Calculated properties

r²SCAN gives a neutral vacant molybdenum site (Va_Mo) in orthorhombic TaMo2Si6 (space group C222) (36-atom cell, from the pure elements) a defect formation energy of 3.3 eV.

HLE17 predicts that a neutral Ga vacancy in In2GaN3 (space group P31m) (36-atom cell) has a net spin moment of the cell of 3 μB, a largest spin moment on one atom of 0.657 μB and a median energy of the optical transitions of 3.868 eV.

r2SCAN+rVV10 predicts that a neutral vacant iodine site (Va_I) (site 1 of 3) in rhombohedral Na4AgI5 (space group R-3m) (30-atom cell, from the pure elements) (remark: doubtful: it includes the strain energy of another functional's geometry) has a defect formation energy of 4.2 eV.

HSE12s gives the rhombohedral TaNiSi(11-20) surface (space group R-3m) (3.9 Å film) (remark: doubtful: it includes the strain energy of another functional's geometry) a surface energy of 2.1 J/m2.

SOGGA gives substitutional zinc on the gallium site (Zn_Ga) (site 3 of 5) in triclinic In2Ga5P3Sb4 (space group P1) (1 in 15) (remark: doubtful: it includes the strain energy of another functional's geometry) a substitution energy of 0.4 eV.

PBEsol gives the tetragonal YNiZnSi2(100) surface (space group I-4m2) (5.9 Å film) a density of states within about 0.2 eV of the Fermi level of 0.609 states/eV per atom.

HSE06 gives cubic HfRuCoAl (space group F-43m) (remark: doubtful: it includes the strain energy of another functional's geometry) an energy of formation of -0.7 eV/atom.

r²SCAN gives the orthorhombic Ag4Al3(100) surface (space group Immm) (4.6 Å film) a work function of 4.4 eV.

HSE06 gives substitutional chlorine on the bromine site (Cl_Br) (next to 2 K, 3 Rb and 1 Tl) in monoclinic Rb2KTlBr4 (space group P2/m) (1 in 16) a calculated widest gap near the Fermi level of 4.657 eV and a calculated gap between filled and empty levels of 4.657 eV.

r²SCAN predicts that the tetragonal Ca4Pd2N(100) surface (space group I4/mmm) (11.7 Å film) (remark: doubtful: it includes the strain energy of another functional's geometry) has a surface energy of 0.7 J/m2.

HSE06 predicts that substitutional chlorine on the bromine site (Cl_Br) in tetragonal ordered Cs0.5Rb0.5Br0.5I0.5 (space group P4/mmm) (1 in 8) has a calculated widest gap near the Fermi level of 4.822 eV and a calculated gap between filled and empty levels of 4.822 eV.

HSE06 predicts that orthorhombic Ta2NbVO10 (space group Amm2) has a lattice constant a of 7.001 Å, a lattice constant b of 7.040 Å and a lattice constant c of 9.218 Å.

LDA predicts that the rhombohedral Pb2CdSn2S5(11-20) surface (space group R-3m) (8.1 Å film) (remark: doubtful: it includes the strain energy of another functional's geometry) has a surface energy of 0.4 J/m2.

HSE12 gives neutral interstitial indium (In_i) in tetragonal Zr2Rh2In (space group P4/mbm) (30-atom cell) a density of states within about 0.4 eV of the Fermi level of 0.454 states/eV per atom.

optPBE-vdW predicts that a neutral vacant strontium site (Va_Sr) in tetragonal ordered Sr0.25Ca0.75Pd (space group P4/mmm) (32-atom cell) has a density of states within about 0.4 eV of the Fermi level of 0.415 states/eV per atom.

r²SCAN predicts that a neutral vacant silicon site (Va_Si) in tetragonal MnFeSi2 (space group P4/mmm) (32-atom cell) (remark: doubtful: the cells may be in different spin or electronic states, so their differences needn't come from the stated change) has a density of states within about 0.4 eV of the Fermi level of 0.385 states/eV per atom and a net spin moment of the cell of 8.475 μB.

PBEsol gives the monoclinic SrGeSe3(001) surface (space group C2/m) (9.4 Å film) an electron affinity of 3.6 eV.

rMS-RPBEl predicts that a neutral vacant antimony site (Va_Sb) in tetragonal Ag6InSb (space group P4/mmm) (32-atom cell, from the pure elements) (remark: doubtful: it includes the strain energy of another functional's geometry) has a defect formation energy of 1.0 eV.

r²SCAN gives substitutional germanium on the carbon site (Ge_C) in orthorhombic CuC2N3 (space group Cmcm) (1 in 12) a calculated gap between filled and empty levels of 0.923 eV.

PBEsol predicts that a neutral vacant titanium site (Va_Ti) (next to 2 Ga, 8 Ti and 2 Zn) in tetragonal Ti6ZnGa (space group P4/mmm) (32-atom cell, from the pure elements) has a defect formation energy of 2.1 eV.

PBEsol gives S substituting for O in EuMoO4 (space group C2/c) (1 in 16) a lattice constant a of 7.513 Å, a lattice constant b of 11.73 Å, a lattice constant c of 5.357 Å, a mean distance from the doped site to its nearest neighbour of 2.230 Å and a change in volume per atom of 4.437 %.

r²SCAN predicts that the (001) surface of Pd8Au3 (space group C2/m) (9.7 Å film) has a density of states within about 0.2 eV of the Fermi level of 1.520 states/eV per atom.

MACE-MPA-0 (machine-learned potential) gives orthorhombic CrRu2 (space group Pnma) a shear modulus (Hill average) of 97.21 GPa, a Young's modulus (Hill average) of 261.7 GPa, a Poisson's ratio (Hill average) of 0.346, a longitudinal speed of sound in a polycrystal of 6.255 km/s, a transverse speed of sound in a polycrystal of 3.034 km/s and an elastic Debye temperature of 428.2 K.

PBEsol gives substitutional lead on the magnesium site (Pb_Mg) in monoclinic Mg2C3 (space group C2/m) (6.25% Pb) a calculated widest gap near the Fermi level of 1.185 eV and a calculated gap between filled and empty levels of 1.185 eV.

LDA predicts that tetragonal Sc2NiIn (space group P4/mmm) has a density of states within about 0.4 eV of the Fermi level of 0.714 states/eV per atom.

rVV10 gives monoclinic Al3B5N5P3 (space group Cm) a volume of 11 Å³/atom.

PBEsol predicts that the (001) surface of Zr4N5 (space group C2/m) (13.6 Å film) has a work function of 3.7 eV.

HSE06 gives the hexagonal TiCrAlC(11-20) surface (space group P-6m2) (4.4 Å film) a work function of 3.6 eV.

PBEsol gives tetragonal Ni6GeTe2 (space group I4mm) a lattice constant a of 3.679 Å, a lattice constant c of 18.70 Å, a density of 8.919 g/cm³, a mean distance to the nearest neighbour of 2.479 Å and a shortest distance between two atoms of 2.465 Å.

r²SCAN predicts that tetragonal La2CoPdGe2N2 (space group P-4m2) has a density of 7.671 g/cm³, a mean distance to the nearest neighbour of 2.156 Å, a mean distance from Pd to its 8 nearest neighbours of 2.578 Å and a mean distance from Co to its 8 nearest neighbours of 2.578 Å.

r²SCAN predicts that LaRuIrB2 (space group I-4m2) has a lattice constant a of 3.949 Å and a lattice constant c of 10.14 Å.

PBEsol gives rhombohedral BaTl2MoWO8 (space group R3m) a calculated band gap of 3.6 eV.